Calculated properties

Crystal  Space group  System  Functional  Lowest zone-centre optic mode frequency (negative when imaginary) [cm^-1]
TiMo  Cmmm, orthorhombic  -0.5% strain applied along the [010] axis  DFT (LDA)  182.9
chalcopyrite magnesium silicon nitride  -  ε_biax = -1.2% in the (001) plane  CHGNet 0.3.0 (machine-learned potential)  236.1
NbSiC2  P6_3mc, hexagonal  -  DFT-PBEsol  68.37
TaNb3P4  C2, monoclinic  +3% biaxial (001) strain at constant perpendicular cell length  PET-OMat-S (machine-learned potential)  123.9